{"compound": "Fe₂MnNi₂", "space_group": "P4/mmm", "system": "uniaxial strain ε = -2.25% along [001]", "method": "DFT-PBE", "remark": "doubtful", "mean strain normal to the load axis [%]": 1.819}
{"compound": "Co₆Ge₃Si₃Zr", "space_group": "P6̄m2", "system": "uniaxial strain ε = +1.6% along [11̄00]", "method": "DFT-r2SCAN", "mean strain normal to the load axis [%]": -0.313}
{"compound": "GaIn₃Sb₄", "space_group": "R3m", "system": "uniaxial strain ε = +1.5% along [0001]", "method": "DFT-PBE", "mean strain normal to the load axis [%]": -0.330}
{"compound": "FeNi", "space_group": "P6̄m2", "system": "uniaxial strain ε = -0.8% along [11̄00]", "method": "DFT-PBEsol", "mean strain normal to the load axis [%]": 0.266}
{"compound": "Sr4PtO6", "space_group": "R-3c", "system": "+1% uniaxial strain along [1-100]", "method": "DFT-PBEsol", "mean strain normal to the load axis [%]": -0.279}
{"compound": "As₂Ge₂Te₅", "space_group": "P3̄m1", "system": "uniaxial strain ε = +1% along [112̄0]", "method": "rev-vdW-DF2", "mean strain normal to the load axis [%]": -0.293}
{"compound": "ScInN2", "space_group": "P4/mmm", "system": "+1.2% uniaxial strain along [110]", "method": "DFT-PBE", "mean strain normal to the load axis [%]": -0.337}
{"compound": "LaYS3", "space_group": "P3m1", "system": "-0.5% uniaxial strain along [11-20]", "method": "DFT-PBEsol", "mean strain normal to the load axis [%]": 0.244}
{"compound": "S₃Se₃Ti₂Zr", "space_group": "P3m1", "system": "uniaxial strain ε = +1.5% along [11̄00]", "method": "rev-vdW-DF2", "mean strain normal to the load axis [%]": -0.330}
{"compound": "Al₄AsGa₄P₇", "space_group": "P3m1", "system": "uniaxial strain ε = +0.5% along [0001]", "method": "DFT-PBEsol", "mean strain normal to the load axis [%]": -0.094}
{"compound": "Ga₂SSe", "space_group": "P3m1", "system": "uniaxial strain ε = +1% along [11̄00]", "method": "PBE+D3(BJ)", "mean strain normal to the load axis [%]": -0.232}
{"compound": "TaGaP", "space_group": "P-62m", "system": "+1.5% uniaxial strain along [0001]", "method": "DFT-PBEsol", "mean strain normal to the load axis [%]": -0.452}
{"compound": "bismuth chromite", "space_group": "R32", "system": "uniaxial strain ε = -3% along [0001]", "method": "DFT-PBEsol", "mean strain normal to the load axis [%]": 0.952}
{"compound": "hexagonal copper monoselenide", "system": "uniaxial strain ε = +1.6% along [0001]", "method": "DFT-PBEsol", "mean strain normal to the load axis [%]": -0.208}
{"compound": "As₃Sn₄", "space_group": "R3̄m", "system": "uniaxial strain ε = +2.4% along [11̄00]", "method": "DFT-PBEsol", "mean strain normal to the load axis [%]": -0.767}
{"compound": "HfN₅Ti₄", "space_group": "R3̄m", "system": "uniaxial strain ε = +0.75% along [112̄0]", "method": "DFT-PBE", "mean strain normal to the load axis [%]": -0.175}